First-principles data

the gas-phase dissociative ionization e⁻ + Mg(O2CH) → Mg + O2CH⁺ (rearranged) + 2 e⁻; B2GP-PLYP-D3(BJ)//ωB97X-D3(BJ) (remark: not checked against measurements); thermodynamic threshold energy at 0 K 11.23 eV
Cl atom elimination from IrHCl3 upon gas-phase electron capture to leave the IrHCl2⁻ anion; r²SCAN-D4//ωB97X-D3(BJ) (remark: not checked against measurements); thermodynamic threshold energy at 0 K -0.14 eV